DFT results

| Crystal | System | Functional | Remark | Harmonic vibrational frequency [cm-1] |
|---|---|---|---|---|
| OH-terminated amorphous SiO2 (4.1 OH nm⁻²) | band of the O-H stretch of hydrogen-bonded OH bonded to Si (the 3rd highest in wavenumber of 3 such; one mode per cell) at the reacting site after the step O-H* + SiMe3(NC4H8) → O-SiMe2(NC4H8)* + CH4, A_cell = 1.5 nm² | rev-vdW-DF2 | such values missed their lab check in r2SCAN+rVV10; one small patch, and a learned potential made the glass; the product may have lower forms | 1984 |